A Cr substitutional on W (Cr_W) in monoclinic yttrium tungsten nitride YWN3 (C2/c, no. 15) was studied in r2SCAN with HSE06 band edges, where its charge-state transition level (0/-) referenced to the VBM equals 2.30 eV, its charge-state transition level (0/-) under the CBM equals 1.07 eV, its charge-state transition level (-/2-) referenced to the VBM equals 2.78 eV and its charge-state transition level (-/2-) under the CBM equals 0.59 eV.
Within r2SCAN+rVV10 with HSE06 band edges, an Al substitutional on Zn (Al_Zn) in tetragonal magnesium cadmium zinc telluride Mg2CdZn2Te5 (I-4m2, no. 119) (remark: further charges may be stable) is found to have a charge-state transition level (+/-) referenced to the VBM of 2.23 eV and a charge-state transition level (+/-) under the CBM of 0.10 eV.
An O interstitial (O_i) in rhombohedral lanthanum yttrium oxide La3YO6 (R-3, no. 148) was studied in HSE06 (remark: further charges may be stable), where its charge-state transition level (0/2-) referenced to the VBM equals 2.12 eV and its charge-state transition level (0/2-) under the CBM equals 3.27 eV.
Antisite In on the P sublattice (In_P) in orthorhombic calcium indium phosphide Ca3InP3 (Pnma, no. 62) (site 4c at 0.05 0.25 0.37) was studied in HSE06 (remark: further charges may be stable), where its charge-state transition level (-/2-) referenced to the VBM equals 1.46 eV and its charge-state transition level (-/2-) under the CBM equals 0.21 eV.
Within HSE06, a Ti substitutional on Ta (Ti_Ta) in rhombohedral silver tantalum oxide AgTaO3 (R-3c, no. 167) is found to have a charge-state transition level (-/2-) referenced to the VBM of 3.17 eV and a charge-state transition level (-/2-) under the CBM of 0.20 eV.
Si on As's site in FeAs2 (Pnnm) was studied in r2SCAN with HSE06 band edges (remark: further charges may be stable), where its charge-state transition level (2+/-) referenced to the VBM equals 0.41 eV and its charge-state transition level (2+/-) under the CBM equals 0.90 eV.
Within r2SCAN+rVV10 with HSE06 band edges, antisite As on the In sublattice (As_In) in tetragonal In2AsP (I-42d, no. 122) is found to have a charge-state transition level (2+/+) referenced to the VBM of 0.33 eV, a charge-state transition level (2+/+) under the CBM of 0.58 eV, a charge-state transition level (+/0) referenced to the VBM of 0.68 eV and a charge-state transition level (+/0) under the CBM of 0.22 eV.
Within DD-RSH-CAM, a Co substitutional on Ga (Co_Ga) in monoclinic sodium gallium oxide Na8Ga2O7 (P2_1/c, no. 14) (site 4e at 0.19 0.72 0.15) is found to have a charge-state transition level (2+/+) referenced to the VBM of 0.57 eV, a charge-state transition level (2+/+) under the CBM of 5.74 eV, a charge-state transition level (+/0) referenced to the VBM of 1.84 eV, a charge-state transition level (+/0) under the CBM of 4.47 eV, a charge-state transition level (0/-) referenced to the VBM of 4.52 eV and a charge-state transition level (0/-) under the CBM of 1.79 eV.
Within HSE06, a missing Cs atom (v_Cs) in orthorhombic cesium magnesium hydride Cs4Mg3H10 (Cmce, no. 64) (site 8f at 0 0.05 0.36) is found to have a charge-state transition level (+/-) referenced to the VBM of 1.90 eV and a charge-state transition level (+/-) under the CBM of 2.37 eV.
F on O's site in NdBi2O4Br (P4/mmm) was studied in HSE06 (remark: 4f levels left out), where its charge-state transition level (+/0) referenced to the VBM equals 2.14 eV and its charge-state transition level (+/0) under the CBM equals 0.00 eV.
Within HSE06, K on Ba's site in Ba3W2O9 (R-3c) is found to have a charge-state transition level (+/0) referenced to the VBM of 0.87 eV, a charge-state transition level (+/0) under the CBM of 4.14 eV, a charge-state transition level (0/-) referenced to the VBM of 0.88 eV and a charge-state transition level (0/-) under the CBM of 4.13 eV.
Within r2SCAN+rVV10 with HSE06 band edges, a missing As atom (v_As) in monoclinic AsS2 (P2_1, no. 4) (site 2a at 0.27 0.28 0.94) (remark: From another starting structure this defect rearranged the whole cell, so a lower form exists, its energies are upper limits, and its levels may be wrong) is found to have a charge-state transition level (+/-) referenced to the VBM of 1.08 eV and a charge-state transition level (+/-) under the CBM of 0.97 eV.
Within r2SCAN with HSE06 band edges, Sb on Al's site in BaAl2Sb2O7 (R32) (remark: further charges may be stable) is found to have a charge-state transition level (2+/+) referenced to the VBM of 1.08 eV, a charge-state transition level (2+/+) under the CBM of 3.36 eV, a charge-state transition level (+/0) referenced to the VBM of 1.50 eV and a charge-state transition level (+/0) under the CBM of 2.94 eV.
Within r2SCAN with HSE06 band edges, antisite Ca on the Ge sublattice (Ca_Ge) in monoclinic Ca2Ge3O8 (C2/m, no. 12) (site 4h at 0 0.26 0.5) (remark: further charges may be stable) is found to have a charge-state transition level (-/2-) referenced to the VBM of 2.00 eV and a charge-state transition level (-/2-) under the CBM of 3.06 eV.
Within DD-RSH-CAM, a Cl substitutional on O (Cl_O) in monoclinic Y2Si2O7 (P2_1/m, no. 11) (site 4f at 0.33 0.08 0.59) (remark: further charges may be stable) is found to have a charge-state transition level (+/-) referenced to the VBM of 6.93 eV and a charge-state transition level (+/-) under the CBM of 2.13 eV.
A missing Ti atom (v_Ti) in monoclinic barium magnesium titanium nitride BaMg3TiN4 (Cm, no. 8) was studied in HSE06, where its charge-state transition level (2+/+) referenced to the VBM equals 1.39 eV, its charge-state transition level (2+/+) under the CBM equals 1.94 eV, its charge-state transition level (+/0) referenced to the VBM equals 1.54 eV, its charge-state transition level (+/0) under the CBM equals 1.79 eV, its charge-state transition level (0/2-) referenced to the VBM equals 1.62 eV and its charge-state transition level (0/2-) under the CBM equals 1.71 eV.
C on O's site in θ-Al2O3 (C2/m) (site 4i at 0.5 0 0.76) was studied in r2SCAN with HSE06 band edges (remark: further charges may be stable), where its charge-state transition level (0/-) referenced to the VBM equals 3.85 eV, its charge-state transition level (0/-) under the CBM equals 2.71 eV, its charge-state transition level (-/2-) referenced to the VBM equals 5.91 eV and its charge-state transition level (-/2-) under the CBM equals 0.66 eV.
Within r2SCAN+rVV10 with HSE06 band edges, a missing Rb atom (v_Rb) in monoclinic Rb2GeS3 (C2/m, no. 12) (site 4i at 0.08 0 0.36) (remark: further charges may be stable) is found to have a charge-state transition level (0/-) referenced to the VBM of 1.11 eV and a charge-state transition level (0/-) under the CBM of 2.28 eV.
Within DD-RSH-CAM, antisite Al on the S sublattice (Al_S) in chalcopyrite AlAgS2 (remark: further charges may be stable) is found to have a charge-state transition level (3+/+) referenced to the VBM of 1.37 eV, a charge-state transition level (3+/+) under the CBM of 2.48 eV, a charge-state transition level (+/0) referenced to the VBM of 2.17 eV, a charge-state transition level (+/0) under the CBM of 1.68 eV, a charge-state transition level (0/-) referenced to the VBM of 2.57 eV and a charge-state transition level (0/-) under the CBM of 1.28 eV.
Within HSE06, F on O's site in PbTeO3 (P41) (site 4a at 0.12 0.48 0.6) is found to have a charge-state transition level (+/-) referenced to the VBM of 3.01 eV and a charge-state transition level (+/-) under the CBM of 0.81 eV.
Within r2SCAN with HSE06 band edges, Sr on Ba's site in orthorhombic BaF2 (Pnma) (remark: further charges may be stable) is found to have a charge-state transition level (+/0) referenced to the VBM of 1.77 eV and a charge-state transition level (+/0) under the CBM of 7.35 eV.
Within DD-RSH-CAM, N on Sn's site in Ga4SnSb2Se (I-42m) is found to have a charge-state transition level (+/0) referenced to the VBM of 0.56 eV, a charge-state transition level (+/0) under the CBM of 0.18 eV, a charge-state transition level (0/-) referenced to the VBM of 0.74 eV and a charge-state transition level (0/-) under the CBM of 0.00 eV.
Within r2SCAN+rVV10 with HSE06 band edges, a Si substitutional on N (Si_N) in triclinic CuC3NH4I (P-1, no. 2) is found to have a charge-state transition level (+/0) referenced to the VBM of 0.35 eV, a charge-state transition level (+/0) under the CBM of 1.68 eV, a charge-state transition level (0/-) referenced to the VBM of 1.19 eV and a charge-state transition level (0/-) under the CBM of 0.84 eV.
Within HSE06, a Mg substitutional on In (Mg_In) in monoclinic InBiTeS2 (P2_1/m, no. 11) is found to have a charge-state transition level (+/-) referenced to the VBM of 0.37 eV and a charge-state transition level (+/-) under the CBM of 1.24 eV.
Within r2SCAN+rVV10 with HSE06 band edges, a K substitutional on Ba (K_Ba) in orthorhombic barium magnesium arsenide Ba2MgAs2 (Cmc2_1, no. 36) (site 4a at 0 0.2 0.33) is found to have a charge-state transition level (0/-) referenced to the VBM of 0.03 eV and a charge-state transition level (0/-) under the CBM of 1.43 eV.
Within HSE06, W vacancy in triclinic WO3 (P-1) (site 2i at 0.25 0.53 0.72) (remark: further charges may be stable) is found to have a charge-state transition level (4+/3+) referenced to the VBM of 0.08 eV, a charge-state transition level (4+/3+) under the CBM of 2.89 eV, a charge-state transition level (3+/2+) referenced to the VBM of 0.69 eV, a charge-state transition level (3+/2+) under the CBM of 2.28 eV, a charge-state transition level (2+/2-) referenced to the VBM of 1.70 eV and a charge-state transition level (2+/2-) under the CBM of 1.27 eV.
A missing Se atom (v_Se) in orthorhombic SbAsSe3 (Pnma, no. 62) (site 4c at 0.5 0.25 0.12) was studied in r2SCAN+rVV10 with HSE06 band edges, where its charge-state transition level (2+/2-) referenced to the VBM equals 0.66 eV and its charge-state transition level (2+/2-) under the CBM equals 0.27 eV.
A missing Te atom (v_Te) in monoclinic BiSb3Te6 (P2_1/m, no. 11) (site 2e at 0.57 0.25 0.89) was studied in r2SCAN+rVV10 with HSE06 band edges (remark: further charges may be stable), where its charge-state transition level (2+/0) referenced to the VBM equals 0.31 eV and its charge-state transition level (2+/0) under the CBM equals 0.30 eV.
Within HSE06, a F substitutional on O (F_O) in monoclinic silver indium tungsten oxide AgInW2O8 (P2/c, no. 13) (site 4g at 0.37 0.4 0.45) (remark: further charges may be stable) is found to have a charge-state transition level (+/0) referenced to the VBM of 2.70 eV and a charge-state transition level (+/0) under the CBM of 0.82 eV.
Interstitial O in Ba2Nb2O7 (Cmc21) was studied in DD-RSH-CAM, where its charge-state transition level (+/0) referenced to the VBM equals 2.47 eV, its charge-state transition level (+/0) under the CBM equals 2.98 eV, its charge-state transition level (0/2-) referenced to the VBM equals 2.98 eV and its charge-state transition level (0/2-) under the CBM equals 2.47 eV.
The P–As complex (P_Si–As_Si) in zinc-blende SiGe (an ordered alloy) was studied in HSE06 (remark: As_Si–P_Si(+1) can rearrange into a lower defect; As_Si–P_Si can rearrange into a lower defect), where its charge-state transition level (2+/+) referenced to the VBM equals 0.90 eV and its charge-state transition level (2+/+) under the CBM equals 0.19 eV.
A Mg substitutional on Na (Mg_Na) in orthorhombic sodium silver oxide Na3AgO2 (Ibam, no. 72) (site 4a at 0 0 0.25) was studied in r2SCAN with HSE06 band edges, where its charge-state transition level (+/0) referenced to the VBM equals 2.08 eV and its charge-state transition level (+/0) under the CBM equals 0.20 eV.